formula & symmetry & case & functional & electron affinity (EA) [eV] \\
\hline
RbInP₂O₇(100) slab & P2₁/c & outermost layer O, subsurface O and PO, from the bulk band edges & HSE06 & 2.68 \\
Y₂MnSe₄(110) slab & Fd3̄m & outermost layer half a layer of YSe₂, subsurface YMnSe₂, from the bulk band edges & r2SCAN+rVV10 & 4.77 \\
AlCr₅Se₈(111) slab & F4̄3m & outermost layer Cr, subsurface 4 Se, from the bulk band edges & r2SCAN & 5.94 \\
Cs3(B12H12)Br & R-3m & (10-11) surface, ending in half a plane of Cs2Br over H, from the bulk band edges & r2SCAN & 0.40 \\